First-principles data

| crystal | space group | system | functional | remark | result |
|---|---|---|---|---|---|
| amorphous In-Ga-Zn-O (In:Ga:Zn = 1:3:6) | - | Zn atom (bonded to 4 O; 3.45 Å from the defect) at an O vacancy holding one H (charge -1; as H on metal; the missing O was bonded to 2 Ga and 1 Zn; nearest metals Ga at 1.7 Å, Zn at 1.9 Å, Ga at 2.5 Å, Zn at 3.2 Å and Ga at 3.3 Å) | DFT-r2SCAN | not checked against measurements; a learned potential made the glass; it may ionize in a larger cell; metals trap two of the electrons, and in HSE06 such forms are almost never as stable as charge +1; without the cell's charged background, about 0.2 eV higher per unit of positive charge; with the core hole its sign may differ | Zn 1s XPS binding energy shift (initial-state approximation) referenced to the mean of all Zn sites in the defect-free film -0.34 eV; initial-state ΔBE(Zn 1s) vs. the same atom without the defect -0.05 eV |
| Al(CH3)2Cl* dissociation to Al(CH3)Cl* and CH3* on the Al-terminated RuAl(100) surface at a precoverage of 13.0 F nm⁻² | - | surface cell area 1.07 nm² | rev-vdW-DF2 | the barrier may be too high, as the path starts above the reactants' lowest state; the surface itself rearranges; the layer rearranges into a higher form than its reference, and a lower one may exist | transition-state Al–C bond length for the bond being broken 3.47 Å; magnitude of the imaginary frequency at the transition state in the rigid-slab approximation 33 cm⁻¹; Bader charge on the adsorbate in the transition state (net) 0.23 e; ZPE correction to the forward barrier 0.01 eV |
| amorphous InGaZnO4 | - | O atom (bonded to 1 In and 3 Zn; 2.79 Å from the defect) at an O vacancy holding two H (charge 0; as one H on metal and a hydroxyl; the missing O was bonded to 3 In; nearest metals In at 2.0 Å, In at 2.2 Å, In at 2.3 Å, Zn at 3.0 Å and In at 3.2 Å) | LAK on r2SCAN geometries | such values missed their lab check; a learned potential made the glass; includes a lasting rearrangement of the glass | ¹⁷O quadrupole coupling constant (C_Q) -0.84 MHz |
| amorphous In-Zn oxide (In:Zn = 1:1) | - | Zn atom (with a share of the trapped electrons; neighbours O at 1.93, 2.03 and 2.15 Å; nearest metal In at 2.60 Å; 1.76 Å from the defect) at an O vacancy (charge 0; the missing O was bonded to 1 In and 2 Zn; nearest metals In at 1.2 Å, Zn at 1.8 Å, Zn at 1.8 Å, In at 3.4 Å and Zn at 3.5 Å) | DFT-r2SCAN | not checked against measurements; a learned potential made the glass; with the core hole its sign may differ | Zn 1s XPS binding energy shift (initial-state approximation) referenced to the mean of all Zn sites in the defect-free film 1.04 eV; initial-state ΔBE(Zn 1s) vs. the same atom without the defect 1.27 eV |
| P on Ti's site in amorphous TiSi | - | mean over sites | PBEsol on r2SCAN geometries | not checked against measurements; a learned potential made the glass | substitution energy with bulk P and bulk Ti as reference states 1.02 eV |
| protonolysis reaction WO2Cl2(g) + H2O2(g) → WO2(OOH)Cl(g) + HCl(g) | - | - | PBE0-D3(BJ)//ωB97X-D3(BJ) | the same calculation in ωB97M-V missed its lab check on transition metals' reaction enthalpies | enthalpy change of the reaction at 298 K 14.3 kJ/mol |
| Ga-Zn-O in the amorphous phase (Ga:Zn at. ratio 1:5) | - | metal atom (of those within 4 Å) whose 1s level changes most at an O vacancy (charge +2) | r2SCAN ΔSCF | not checked against measurements; a learned potential made the glass; without the cell's charged background, about 0.2 eV higher per unit of positive charge; some sites include a lasting rearrangement of the glass | Ga 2p ⟨ΔEb⟩ over 4 Ga sites (zero at the mean Ga binding energy of the film without defects) 0.91 eV; lower end of the range of Ga 2p binding-energy shifts ΔEb at 4 Ga sites (zero at the Ga mean of the film without defects) 0.58 eV; highest Ga 2p core-level shift among 4 Ga sites, relative to the mean Ga 2p binding energy of the defect-free film 1.20 eV; Zn 2p ⟨ΔEb⟩ over 25 Zn sites (zero at the mean Zn binding energy of the film without defects) 0.90 eV; lower end of the range of Zn 2p binding-energy shifts ΔEb at 25 Zn sites (zero at the Zn mean of the film without defects) -0.13 eV; highest Zn 2p core-level shift among 25 Zn sites, relative to the mean Zn 2p binding energy of the defect-free film 1.94 eV |
| Pd(111) (clean surface) | - | C atom (in C2H5Ga; bonded to 3 H and C) of reacted GaEt3 (split into C2H5Ga (on Pd) and 2 × C2H5 (on Pd)), at a coverage of 0.95/nm² | PBEsol ΔSCF on r2SCAN+rVV10 geometries | its lab check passed, but had no case like this; other products may be lower; a charge-transfer final state, so the main line may lie higher | C 1s binding energy (referenced to the Fermi level, calibrated to one measured line) 284.60 eV |
| 4H-SiC | P6_3mc, hexagonal | titanium-for-silicon substitution complexed with the hydrogen interstitial, Si(k) site, total magnetization 0 μ_B (q = +1) and 1 μ_B (q = 0) | DD-r2SCAN | one charge is never the lowest (negative U); such values missed their lab check | lattice relaxation energy in charge state +1, starting from the relaxed structure of charge state 0 0.68 eV; lattice relaxation energy in charge state 0, starting from the relaxed structure of charge state +1 0.62 eV |
| reaction H2* + Cl* → HCl* + H* on Al-terminated Al3Ti(110) precovered with 11.4 Cl per nm² | - | surface cell area 1.4 nm² | harmonic transition-state theory on rev-vdW-DF2 | this method missed its lab check on clean surfaces' barriers; the surface itself rearranges; the layer rearranges into a lower form than its reference; an adsorbed state may be short-lived; the layer has a lower arrangement that the search missed; the barrier may be far too high, as the path may not begin at the reactant's lowest pose; the layer rearranges into a higher form than its reference, and a lower one may exist; may include a further rebuilding of the surface; a lower path, on which other bonds change too, may exist; a lower path may have been missed | log10 of the reverse rate constant in s⁻¹ at 300 °C, per site at unit coverages -8.6 |
| Cu | Fm-3m, cubic | random substitution of copper by germanium, defect-to-lattice-site ratio 2.9:100, frozen ions, orientationally averaged | PBEsol + Kubo-Greenwood | - | residual resistivity ρ0 7.4 μΩ·cm; specific residual resistivity of the defects ρ0/c 2.6 μΩ cm per % of sites |
| zinc-blende GaAs | F-43m | O on As's site next to Si on Ga's site, charge -1, spin 1/2, about Cs symmetry, nucleus: Ga with 4 As at 2.46 to 2.48 Å, 4.48 Å from the atom with the most spin, mean of 2 alike | DD-PBE0 on HSE06 geometries | this charge is never the stable one; the isotropic part lacks core polarization | ⁶⁹Ga isotropic hyperfine coupling 158 MHz; axial hyperfine coupling constant b of ⁶⁹Ga (with A∥ = a + 2b) 5.34 MHz |
| clean c-TaN(100) with a distorted structure | - | N atom (bonded to 2 C and Zr, and to Ta of the surface; N-C 1.47 to 1.48 Å, N-Zr 2.18 Å, N-surface Ta 2.34 Å) of intact adsorbed Zr(NEtMe)4, at a coverage of 0.65/nm² | r2SCAN+rVV10 | the thin slab distorts; the surface is metastable, as it has a lower form | height relative to the topmost heavy atom of the surface before adsorption 1.7 Å |
| amorphous Si3N4 with 4.3 NH2 and 4.3 NH per nm² | - | etch step (*N)2SiF2 + HCl(g) → (*N)SiClF2 + *NH (HCl breaking the Si-N back bond; once the site has reacted with 1 HF), at the Si that starts bonded to F at 1.59, F at 1.60, N at 1.71 and N at 1.73 Å, whose 1.71 Å bond breaks, 1.16 nm² cell | HSE06-D3(BJ)//r2SCAN+rVV10 | r2SCAN+rVV10 missed its lab check on barriers; a higher saddle may lie on the way; its edge-sharing tetrahedra may be unusually reactive; one patch of a glass that a learned potential made; one site of one small amorphous model; the saddle covers only a later part of the step; the saddle may be that of another motion; the surface is metastable, as it has a lower form | ETS (relative to separated reactants) 0.54 eV |
| gallium nitride GaN | - | boron-for-gallium substitution complexed with a gallium self-interstitial, charge 0, spin 1/2, about Cs symmetry, nucleus: N with 4 Ga at 1.92 to 1.96 Å, 3.92 Å from the atom with the most spin, mean of 2 alike | DFT-HSE06 | - | nitrogen-14 hyperfine interaction tensor eigenvalue closest to zero 8.72 MHz; intermediate-magnitude principal value of the ¹⁴N hyperfine tensor 8.74 MHz; largest-magnitude principal value of the ¹⁴N hyperfine tensor 14.0 MHz; core-polarization correction to the ¹⁴N Fermi-contact hyperfine coupling -1.53 MHz |
| molybdenum nitride MoN | Pnma, orthorhombic | vacancy-assisted lithium migration, Mo-site substitution plus Mo vacancy, b < c < a cell convention, element-rich limits at the elemental phases or spontaneous vacancy onset, ignoring other compounds | optB86b-vdW on r2SCAN geometries | the same calculation in r2SCAN missed its lab check; the perfect host can distort, which makes this less sure; a structure wasn't relaxed in its final electronic state; diffusion in real samples may be far faster | Q with thermal equilibrium vacancies (Mo-rich limit) 3.76 eV; Q with thermal equilibrium vacancies (N-rich limit) 2.69 eV |